Simulation summary

Q: What does DFT-r2SCAN give for N on O's site next to interstitial Cu in alpha-Al2O3 (R-3c) (in its lowest form at each charge) (remark: the supercell may bias an open shell's anisotropy; not checked against measurements)?
A: The lowest principal value of the defect elastic dipole, q = +1, Fermi energy at the valence-band maximum (expansion positive) is 9.5 eV, the second-largest principal value of the elastic dipole tensor P_ij at q = +1 with the Fermi level at the valence band edge (positive sign for expansion) is 14.1 eV and the largest elastic dipole eigenvalue at charge +1, Fermi energy at the valence-band maximum (positive if the lattice expands) is 33.0 eV.

Task: estimate the r²SCAN + dilute-defect thermodynamics result for V_Rh in rhodium monosilicide (RhSi) (#62) (remark: not checked against measurements).
Answer: low-temperature effective formation energy at exact stoichiometry 2.15 eV

Q: What does transition-state theory on ωB97M-V//r²SCAN+rVV10 give for diethylzinc adsorbed on a full inhibitor layer of (dimethylamino)trimethylsilane (bound by SiMe3(NMe2) + H* → SiC3H9* + C2H7N; 2.8 per nm²) on a-SiO2 with an OH site density of 4.1 sites/nm² (1.45 nm² cell) (remark: not checked against measurements; one patch of a glass that a learned potential made; the slab has a lower form; with estimated vibrations)?
A: The molecular desorption activation energy from the local Arrhenius slope at 250 °C is 0.52 eV, the log10 of the molecular desorption rate constant in s⁻¹ at 150 °C is 10.8, the log10 of the molecular desorption rate constant in s⁻¹ at 250 °C is 12.0 and the log10 of the molecular desorption rate constant in s⁻¹ at 350 °C is 12.8.

Q: What does DFT-HSE06 give for Ag substituting for In in free-standing monolayer InSe (remark: such values missed their lab check)?
A: The E(-1/0) - E_VBM is 1.71 eV, the E_CBM - E(-1/0) is 0.56 eV and the position of the 0/-1 defect transition level relative to E_vac is -4.73 eV.

Q: What does DFT-r2SCAN give for fcc Ir(100) with 14.4 × 10¹⁴ O atoms/cm², randomly deposited and annealed (mean of 2 samples, 118 Å² surface cell)?
A: The mean length of the Ir–O bonds joining the added atoms to the substrate is 1.98 Å.

Q: What does rev-vdW-DF2//r²SCAN+rVV10 give for the reaction Si-H* + SiMe3(NMe2) → Si-SiMe3* + HNMe2 (ligand exchange on a hydrogen-ended surface) on 4H-SiC(0001), with one H on each top Si atom (0.98 nm² cell) (remark: not checked against measurements; on the hexagonally stacked one of this polytype's two terraces)?
A: The surface reaction barrier from the adsorbed reactant, E_act is 2.61 eV, the ΔE_TS with reactants at infinite separation as reference is 2.20 eV, the reverse reaction barrier relative to the adsorbed product state is 1.73 eV and the overall barrier height, largest energy difference between any state and a later, higher one, counting desorption is 2.61 eV.

Task: estimate the ωB97M-V/SMD//B3LYP-D4 result for F⁻-mediated splitting of GeH2(SiH3)-OH (SiGe model cluster) at its Ge–O bond under aqueous conditions (3 further explicit waters, etchant at 1 mol/L, associative path) (remark: this method missed its lab check; rough, as its top isn't a saddle).
Answer: gas-phase electronic component of the free-energy barrier at 25 °C -12.4 kJ/mol, solvation part of ΔG_act (continuum model, T = 25 °C) 43.7 kJ/mol, ZPE part of the Gibbs barrier (25 °C) 1.1 kJ/mol, thermal correction to ΔH‡ at 25 °C (ZPE not included) 0.0 kJ/mol and −TΔS‡ at 25 °C 51.7 kJ/mol

Task: estimate the ωB97M-V//ωB97X-D3(BJ) result for the gas-phase dissociative ionization e⁻ + EtNH2 → C2H5 + NH2⁺ + 2 e⁻ (parent molecule: ethylamine).
Answer: 0 K thermochemical limit for the reaction 14.70 eV

Q: What does transition-state theory on r²SCAN+rVV10 give for the reaction H* + H* → H2(g) (recombinative desorption) at the two atoms of the upper terrace's last dimer (Si-H and Si-H) on otherwise clean, 2×1-reconstructed (001) face of silicon with rebonded steps of type SB (4.73 nm² cell) (remark: this method missed its lab check on barriers; the steps were kept buckled, though a level form with spins is lower in some methods)?
A: The log10[k(400 °C)/s⁻¹] is -4.2, the log10[k(600 °C)/s⁻¹] is -0.1, the log10[k(800 °C)/s⁻¹] is 2.5 and the log10[k(1000 °C)/s⁻¹] is 4.2.

Q: What does PBEsol on HSE06 geometries give for Al on Ga's site next to a vacancy of Ga in wurtzite GaN (P63mc) (charge -1, spin 1, about C1 symmetry)?
A: The total spin population on the Al atoms is 0.00 electrons, the total spin population on the Ga atoms is 0.01 electrons and the total spin population on the N atoms is 1.99 electrons.

Q: What does r²SCAN+rVV10 give for RuO4/fluorinated β-Ga2O3(010) (F_t 2.9 nm⁻², F_br 8.7 nm⁻²) (coverage 0.73 per nm², intact) (remark: the surface is metastable, as it has a lower form)?
A: The d_min(O_ads-Ga_surf) is 2.01 Å and the maximum adsorption-induced Ru–O bond length change is 0.049 Å.

Q: What does spin-polarized r²SCAN+rVV10 on geometries relaxed without spin give for a ferroelectric Pca2_1 Hf0.5Zr0.5O2(001) film sandwiched between Ti-terminated TiN(111) electrodes under short-circuit conditions (8 cation planes thick, ordered alloy, rock-salt TiN strained to fit the film, abrupt single-domain model, polarization counted from cubic fluorite, polarized from bottom to top, with one O vacancy between cation planes 4 and 5 from the bottom, on a site that is fourfold in the bulk, one per 79 Å², neutral cell) (remark: not checked against measurements; the film became distorted at an interface)?
A: The E_f(vacancy) (vs. O2 at 0 K, uncorrected) is 6.50 eV.

Task: estimate the ωB97X-D3(BJ) result for gaseous InCl(NH2)2⁺ (doublet, cation of: diamidochloroindium).
Answer: net atomic charge of indium in the Hirshfeld scheme 0.86 e, net atomic charge of chlorine in the Hirshfeld scheme -0.13 e, lowest Hirshfeld charge on a single amido ligand -0.07 e, max q_Hirshfeld(NH2 ligand) 0.34 e, Hirshfeld spin population ρ_spin(In) 0.03 and Hirshfeld spin population ρ_spin(Cl) 0.00

Q: What does rev-vdW-DF2 give for CH adsorbed on Rh(111) (remark: this method missed its lab check)?
A: The formation energy ΔE_f with respect to gaseous CH4 and H2 is 0.59 eV.

Q: What does r²SCAN+rVV10 give for (Mg, Nb) co-doped monoclinic ZrO2 (P21/c) with 3.12% Mg and 6.25% Nb on the cation sites (stress-free, one quasi-random Zr29Nb2MgO64 cell)?
A: The Bader charge of Nb (average) is 2.88 e, the Bader charge of Zr (average) is 2.68 e, the Bader charge of Mg (average) is 1.78 e and the Bader charge of O (average) is -1.33 e.

Task: estimate the DFT-r2SCAN result for ZrO2 + 12.5 at.% Cr (cation basis), orthorhombic Pbca, antipolar, with 3.12% of O sites empty to balance the dopant charge (stress-free, one quasi-random Zr28Cr4O62 cell) (remark: not checked against measurements).
Answer: E − E_Pca2_1 0.6 meV per formula unit

Q: What does r²SCAN+rVV10 give for a substrate-free HfO2 film with a thickness of 6 cation layers, cut parallel to the (011) plane of the polar Pca21 crystal (polar axis c, 1×2 cell, with 1 × (O²⁻ added on the positive face and O²⁻ taken off on the negative face) per 74 Å² cell) (remark: not checked against measurements)?
A: The cation Bader charge averaged over cation layer 1 (layer 1 at the positive polar face) is 2.58 e, the cation Bader charge averaged over cation layer 2 (layer 1 at the positive polar face) is 2.65 e, the cation Bader charge averaged over cation layer 3 (layer 1 at the positive polar face) is 2.66 e, the cation Bader charge averaged over cation layer 4 (layer 1 at the positive polar face) is 2.66 e, the cation Bader charge averaged over cation layer 5 (layer 1 at the positive polar face) is 2.65 e and the cation Bader charge averaged over cation layer 6 (layer 1 at the positive polar face) is 2.59 e.

Q: What does ωB97M-V//r²SCAN+rVV10 give for the etch reaction MgO(s) + 2 HCl(g) + 2 NH3(g) → MgCl2(NH3)2(g) + H2O(g) of MgO(s) (Fm-3m) (remark: only r2SCAN+rVV10 has a lab check's verdict)?
A: The energy change of the overall reaction per etched atom is -0.89 eV.

Q: What does ωB97X-D3(BJ) give for gaseous SnCl2(NHMe2)⁺ (doublet, cation of: dichloro(dimethylamine)tin)?
A: The ZPE correction is 2.692 eV.

Task: estimate the r²SCAN with semicore states result for an In atom (bonded to 5 O at 2.06 to 2.33 Å) in InGaZnO4 in a low-density amorphous state at 4.75 g/cm³ (defect-free, quenched sample 5) (remark: such values missed their lab check, which had only other elements; a learned potential made the glass; the sign means little, as η is near 1).
Answer: C_Q(¹¹⁵In) -170 MHz

Task: estimate the B2GP-PLYP-D3(BJ)//ωB97X-D3(BJ) result for the vapor-phase elimination of atomic Br from BClBr to give BCl (remark: not checked against measurements).
Answer: bond dissociation energy D_0 2.76 eV

Task: estimate the DFT-PBEsol result for titanium(III) nitride (TiN) (#225) (under a constant hydrostatic pressure of 8 GPa, in tension along [111], other stresses relaxed, stress and strain counted from the hydrostatic state) (remark: past the first instability in r2SCAN).
Answer: true stress at 35% elongation 114.2 GPa, true stress at 37.5% elongation 117.2 GPa, true stress at 40% elongation 119.0 GPa, true stress at 42.5% elongation 119.3 GPa, true stress at 45% elongation 118.0 GPa and true stress at 47.5% elongation 115.1 GPa

Q: What does LAK give for AgO (P42/mmc) (r2SCAN structure)?
A: The average carrier speed at the Fermi level is 4.01 ×10⁵ m/s.

Q: What does optB88-vdW//rev-vdW-DF2 give for the step with initial state cyclo[CCCCHCHCH]* and final state CCHCHCHCC* on Ru (10-15) (remark: the same calculation in rev-vdW-DF2 missed its lab check; no saddle, as the path falls straight to the products)?
A: The activation energy along the proposed path, from the adsorbed reactant is 0.48 eV.

Task: estimate the CCSD(T)//ωB97X-D3(BJ) result for electron-induced dipolar dissociation (DD) of an isolated ZnF molecule into Zn⁺ and F⁻ (remark: not checked against measurements).
Answer: 0 K thermochemical limit for the reaction 8.98 eV

Task: estimate the DFT (LDA) result for B/F co-substituted rutile TiO2 (1 Ti-site B and 1 O-site F per 8 f.u.) (lowest arrangement found, stress-free, space group P1, the ideal rutile cell's axes a ≤ b) (remark: the same calculation in PBEsol on the r2SCAN+rVV10 structure missed its lab check).
Answer: clamped-ion permittivity ε_∞,a 6.23, ε^∞_bb 6.18 and high-frequency dielectric constant along c 7.33

Q: What does r²SCAN-D4//ωB97X-D3(BJ) give for the gas-phase dissociation TaF5(NHMe2) → TaF5 + HNMe2 (remark: not checked against measurements)?
A: The bond dissociation energy D_0 is 1.47 eV.

Q: What does DFT (LDA) give for Hf0.5Zr0.5O2:Si (polar orthorhombic, Pca2_1) with Si on 6.25% of cation sites and 3.12% of O sites vacant, the vacancies uncompensated (stress-free, one quasi-random Hf15Zr15Si2O62 cell, single domain, axis 1 the long one and 3 along the polarization as counted from fluorite) (remark: not checked against measurements; uncertain, as one strain is very soft; functionals disagree widely)?
A: The 33 component of the piezoelectric strain tensor d is -3.0 pm/V.

Task: estimate the rev-vdW-DF2 result for Al(Me-amd)I adsorbed on Al/Ir-terminated IrAl(110) (Me-amd: N,N'-dimethylacetamidinate) (remark: some starts fell apart, so it may be short-lived).
Answer: sum of net atomic Bader charges over the adsorbate 0.83 e, change in work function due to adsorption of one adsorbate per 1.02 nm² -1.51 eV and highest adsorbate normal-mode frequency (harmonic approximation) 3053 cm-1

Task: estimate the binary-encounter-Bethe (BEB) theory on Hartree-Fock orbitals with an ωB97M-V threshold result for gaseous Ta(NtBu)(NEt2) (name: (tert-butylimido)(diethylamido)tantalum) (remark: not checked against measurements; Hartree-Fock's electronic state may differ from DFT's).
Answer: total electron impact ionisation cross-section at 8 eV 0.631 Å², total electron impact ionisation cross-section at 10 eV 1.48 Å², total electron impact ionisation cross-section at 12 eV 2.82 Å², total electron impact ionisation cross-section at 15 eV 5.48 Å², total electron impact ionisation cross-section at 20 eV 11.9 Å² and total electron impact ionisation cross-section at 30 eV 21.2 Å²

Q: What does DFT-PBEsol give for polar orthorhombic (Pca21) HfO2 with 12.5% Ce on the cation sites, the dopants clustered on neighbouring sites (stress-free, Hf28Ce4O64 cell, uniform polarization reversal with oxygen crossing the cation planes, through Pbcm) (remark: not checked against measurements)?
A: The switching barrier E_b is 162.5 meV per formula unit, the E_reversed − E_initial (dopants fixed in place) is 0.1 meV per formula unit and the half the switched polarization along c is 71.8 μC/cm2.

Task: estimate the DFT-PBEsol result for C on the Si site at the Σ11 (113)[1-10] symmetric tilt grain boundary of fluorite-structured CoSi2 (1.07 solute atoms per nm²) (remark: not checked against measurements).
Answer: energy of segregation from the same kind of site in bulk CoSi2 to the most stable site (negative if bound) -1.26 eV